rutile stannic oxide in P4₂/mnm, Ta substituting for Sn paired with Ga substituting for Sn (TaSn–GaSn), charge +1, spin 1/2, about Cs symmetry, nucleus: Sn with 6 O at 2.05 to 2.09 Å, 4.73 Å from the atom with the most spin, mean of 2 alike
functional: r²SCAN on HSE06 geometries
remark: the isotropic part lacks core polarization
isotropic component of the tin-119 hyperfine tensor: 37.7 MHz
axial component b of the tin-119 hyperfine tensor (A∥ = A_iso + 2b): -0.62 MHz